Simulation summary

compound  space group  system  method  remark  spring constant for stretching between lithium and each of the 2 closest carbon atoms adjacent to it or to its initial position [eV/Å²]  Li–C stretching force constant for the 3rd nearest C among the neighbors of Li and of its initial site [eV/Å²]  stretching constant k(Li–Si) for the nearest Si among atoms neighboring Li or its starting site [eV/Å²]  Li–Si stretching force constant for the 2nd to 3rd nearest Si atoms among the neighbors of Li and of its initial site [eV/Å²]  Li–Si bond-stretching force constant (4th to 5th closest Si atoms among the neighbours of Li and of its original site) [eV/Å²]  k_stretch(Li–Si) for the 6th closest Si to Li among those adjacent to it or to its initial site [eV/Å²]
3C-silicon carbide  F-43m, no. 216  Li on the C site, defect charge +1, spin moment 2 μB, off-center Li in a vacancy-interstitial-like configuration  HSE06  from a small supercell, whose images affect the defect strongly; rough, as a distortion around the defect is nearly unstable  3.9  3.5  5.5  5.0  3.5  3.4